First-principles data

With ωB97M-V//ωB97X-D3(BJ), we obtain for the gas-phase dissociation GaCl(NEt2)⁺ → Ga(NEt2) + Cl⁺ (remark: not checked against measurements; the ion is at best metastable) a reaction energy for dissociation at 0 K of 8.74 eV.